## LiCdTi2Al2Ga2 (space group Fmm2)
LDA results
remark: doubtful: it includes the strain energy of another functional's geometry
ΔE_mix vs. Pmm2 CdTiAlGa and Pmm2 LiTiAlGa: -0.289 meV/atom